With ωB97M-V//ωB97X-D3(BJ), we obtain for the gas-phase dissociative ionization e⁻ + OF2 → OF⁺ + F + 2 e⁻ (remark: not checked against measurements) a thermochemical threshold energy at 0 K of 14.33 eV.

With r2SCAN+rVV10, we obtain for an inhibitor layer of butylamine (bound by BuNH2 → C4H10N* + ½ H2) on bare W(110) surface (1.48 nm² cell) (remark: this method missed its lab check on layers' densities and losses; this form may be reached only by further steps) a saturation coverage (until sites run out or further molecules gain over 1.1 eV less than the first) of 6.1 molecules per nm².

Calculations on a surface Al atom (bonded to 3 O, and to Br of the adsorbate; 0.5 Å above the adsorbate-free surface's top heavy atom) beside reacted SiBr4 (split into Br3Si (on Al and O) and Br (on Al)) on bare (0001) surface of α-Al2O3 (coverage 0.73 per nm²) with r2SCAN+rVV10 (remark: other products may be lower) yield a shortest bond length Al-O of 1.76 Å, a longest bond length Al-O of 1.77 Å and a bond length Al-Br (to the adsorbate) of 2.30 Å.

Calculations on an O atom (bonded to 3 In and 1 Ga; 2.49 Å from the defect) at an O vacancy (charge +2; the missing O was bonded to 3 In; nearest metals In at 2.2 Å, In at 2.2 Å, In at 2.7 Å, In at 3.4 Å and In at 3.6 Å) in amorphous indium gallium zinc oxide with an atomic ratio of In:Ga:Zn = 3:1:1 with LAK on r2SCAN geometries (remark: such values missed their lab check; a learned potential made the glass; includes a lasting rearrangement of the glass) yield a quadrupole coupling C_Q of ¹⁷O of -1.50 MHz.

With PBEsol + non-self-consistent spin-orbit coupling on rescaled r2SCAN geometries, we obtain for an isolated 0.44 nm thick (111) slab of iridium (Fm-3m) (2 atomic layers, 300 K, current along [1-21]) (remark: not checked against measurements) a ballistic conductance per width (Fermi level shifted by -0.2 eV) of 11.5 G₀/nm, a ballistic conductance per width (Fermi level shifted by -0.1 eV) of 11.6 G₀/nm, a ballistic conductance per width (Fermi level shifted by +0.1 eV) of 11.7 G₀/nm and a ballistic conductance per width (Fermi level shifted by +0.2 eV) of 10.7 G₀/nm.

With r2SCAN+rVV10//rev-vdW-DF2, we obtain for AlH2(acac) on Rh(111) (acac: acetylacetonate) (remark: the same calculation in rev-vdW-DF2 missed its lab check; some starts fell apart, so it may be short-lived; the slab's lower magnetic state isn't used) an adsorption energy (negative if bound) of -3.34 eV and a formation energy (against Al(s), CH4(g), H2O(g) and H2(g)) of 1.58 eV.

Calculations on Ga-doped 3C-SiC (F-43m) with 3.12% of the Si sites substituted (1.5×10²¹ cm⁻³) (periodic array of neutral dopants, at the undoped r2SCAN lattice, no spin-orbit coupling) with LAK on r2SCAN geometries (remark: not checked against measurements) yield a number of free holes per dopant of 1.

Calculations on an In atom (bonded to 6 O; 3.89 Å from the defect) at interstitial H (charge -1; as a hydroxyl; nearest metals Zn at 2.3 Å, Zn at 2.4 Å, Ga at 2.5 Å, In at 2.7 Å and In at 3.0 Å) in amorphous indium gallium zinc oxide with an atomic ratio of In:Ga:Zn = 1:2:1 with LAK on r2SCAN geometries (remark: such values missed their lab check, which had only other elements; a learned potential made the glass; metals trap two of the electrons, and in HSE06 such forms are almost never as stable as charge +1; the sign means little, as η is near 1) yield a quadrupole coupling C_Q of ¹¹⁵In of -223 MHz.

With CCSD(T)//ωB97X-D3(BJ), we obtain for gaseous COBr2 (name: carbonyl bromide) a vertical ionization energy of 10.98 eV.

Calculations on the etch step (*Si)SiCl3 → *SiCl + SiCl2(g) (SiCl2 leaving; once the site has reacted with 2 HCl) on H-covered Si(110) with one adatom bound to each topmost Si (1.25 nm² cell) with r2SCAN+rVV10 (remark: may include the relief of strain in an etched pit) yield a zero-point correction to the reaction energy (to the separated products) of -0.04 eV.

Calculations on F on O's site next to a vacancy of In in bixbyite In2O3 (Ia-3) (charge -1, spin 1/2, on the In site with 6 O at a mean 2.19 Å, about C1 symmetry, nucleus: In with 6 O at 2.05 to 2.28 Å, 2.28 Å from the atom with the most spin) with HSE06 (remark: this charge is never the stable one) yield a net spin on the atom (in its Voronoi cell) of -0.005 electrons, a net s spin on the atom (in its PAW sphere) of -0.002 electrons and a net p spin on the atom (in its PAW sphere) of -0.005 electrons.

Calculations on a C atom (in C9H24NO3Si, which has no bond to the surface; bonded to 2 H, N and C) of reacted (3-aminopropyl)triethoxysilane (turned into C9H24NO3Si (with H from the slab, with no bond to the surface)) on Ru(0001) with 1 ML of H in fcc sites (coverage 0.63 per nm²) with PBEsol ΔSCF on r2SCAN+rVV10 geometries (remark: its lab check passed, but had no case like this; other products may be lower; the hole is probably overscreened in this small cell) yield a core-level C 1s binding energy (from the Fermi level, calibrated to one measured line) of 287.25 eV.

With scalar-relativistic r2SCAN, we obtain for the Fe–Ta pair (neutral atoms, isolated) (lowest electronic state found, spin-unrestricted) an expectation value of S² (0.7 Å apart) of 3.75, an expectation value of S² (0.8 Å apart) of 0.91, an expectation value of S² (0.9 Å apart) of 0.86, an expectation value of S² (1 Å apart) of 0.88, an expectation value of S² (1.1 Å apart) of 0.91 and an expectation value of S² (1.2 Å apart) of 0.91.

With B2GP-PLYP-D3(BJ)//ωB97X-D3(BJ), we obtain for the gas-phase ion-pair formation e⁻ + GeF4(PH3) → GeF3(PH3)⁺ + F⁻ + e⁻ (remark: not checked against measurements) a thermochemical threshold energy at 0 K of 8.76 eV.

With LAK, we obtain for an oxygen vacancy in an O-rich W(110)/m-HfO2(010)/W(110) stack (5.6 additional O per nm²) (9.0 Å from the electrode's outer plane at interface 1, in the monoclinic HfO2, at a site bonded to 3 Hf, 9.4×10¹³ per cm²) (remark: one site in one model; not checked against measurements) a formation energy at the electrode's Fermi level (against O2 molecules) of 6.77 eV, a scavenging energy to move this site's O into the electrode (negative if favourable) (between the electrode's inner atoms) of 7.42 eV and an energy to move this site's O to the nearer interface (negative if favourable) of 2.85 eV.

With r2SCAN-D4/SMD//B3LYP-D4 with 12 explicit outer waters, we obtain for the aqueous equilibrium [In(SO4)(H2O)5]⁺ + SO4²⁻ ⇌ [In(SO4)2(H2O)4]⁻ + H2O (ligand, in any protonation state: sulfate) (remark: the same calculation in ωB97M-V/SMD missed its lab check; the method's mean absolute error on like measurements is 1.9 log units) a log10 of the binding constant at 25 °C of -0.1.

With r2SCAN+rVV10, we obtain for Si-substituted HfO2 with the tetragonal P42/nmc structure and an Si cation fraction of 3.12% (stress-free, one quasi-random Hf31SiO64 cell) (remark: the cell is held, and may deform if free) an effective polar phonon frequency of 159 cm-1.

Calculations on the reaction TiI2(g) + e⁻ → TiI(g) + I⁻(g) with PBE0-D3(BJ)//ωB97X-D3(BJ) (remark: not checked against measurements) yield a thermochemical threshold energy at 0 K of 0.61 eV.

With PBE0-D3(BJ), we obtain for gaseous CrF4 a Cr-F distance (centre to ligand) of 1.699 Å, an intrinsic atomic orbital charge on the central Cr of 1.85 e and a Bader charge on the central Cr of 2.27 e.

Calculations on the reaction C3H9Si* + H2O → C3H10OSi + H* at a full inhibitor layer of (dimethylamino)trimethylsilane (bound by SiMe3(NMe2) + H* → SiC3H9* + C2H7N; 2.0 per nm²) on β-Si3N4(0001) with 6.0 OH and 6.0 NH per nm² (1.50 nm² cell) with optB88-vdW//r2SCAN+rVV10 (remark: r2SCAN+rVV10 missed its lab check on layers' densities and losses; the slab has a lower form) yield an activation barrier (from the adsorbed state) of 1.48 eV, a transition-state energy (relative to the separated reactants) of 1.10 eV, a reaction energy (from the separated reactants to the adsorbed products) of -0.26 eV, a reaction energy (from the separated reactants to the separated products) of 0.72 eV and a desorption energy of the gaseous product of 0.98 eV.

Calculations on the dissociative (e,2e) reaction of gas-phase CF3CHF leading to atomic F and rearranged CF3CH⁺ (parent molecule: 1,2,2,2-tetrafluoroethyl radical) with PBE0-D3(BJ)//ωB97X-D3(BJ) (remark: not checked against measurements) yield a thermochemical threshold energy at 0 K of 12.70 eV.

Calculations on 2H-MoS2 (space group P63/mmc) doped with 2.3×10²¹ cm⁻³ niobium occupying 12.5% of the molybdenum sites (bulk layered crystal, periodic array of neutral dopants, at the undoped r2SCAN+rVV10 lattice, no spin-orbit coupling) with LAK on r2SCAN+rVV10 geometries (remark: not checked against measurements) yield an energy of the conduction valley at K relative to the band edge (undoped host) of 0.039 eV.

Calculations on potassium-intercalated graphite (KC8) (r2SCAN structure, axes a < b < c) with HSE06 + Boltzmann transport with a constant mean free path (remark: the same calculation in r2SCAN missed its lab check; a component's sign depends on the scattering that is assumed; so anisotropic that a polycrystal's value can lie far from the mean) yield an ordinary weak-field Hall coefficient at 295 K (negative if electron-like) (field along a) of -16.5 ×10⁻¹⁰ m³/C, an ordinary weak-field Hall coefficient at 295 K (negative if electron-like) (field along b) of -2.32 ×10⁻¹⁰ m³/C, an ordinary weak-field Hall coefficient at 295 K (negative if electron-like) (field along c) of 0.005 ×10⁻¹⁰ m³/C and an ordinary weak-field Hall coefficient at 295 K (negative if electron-like) (averaged over directions) of -6.26 ×10⁻¹⁰ m³/C.

With r2SCAN+rVV10, we obtain for wurtzite-phase AlN ((0001) film at +2% biaxial strain) a mean Bader charge of Al of 2.50 e and a mean Bader charge of N of -2.50 e.